Simulation summary

1. (100)-oriented Li₂SrSnSe₄ surface (I4̄2m), 7.0 Å film: PBEsol surface energy 0.33 J/m2
2. (110)-oriented IrRh₄Al₅ surface (P4/mmm), 8.4 Å film: HSE03 (remark: doubtful: it includes the strain energy of another functional's geometry) surface energy 2.08 J/m2
3. (101)-oriented scheelite calcium wolframate surface, 9.5 Å film: HSE06 surface energy 0.56 J/m2
4. (110)-oriented La₃Pt₂Si₄ surface (C2/m), 7.8 Å film: PBEsol surface energy 1.39 J/m2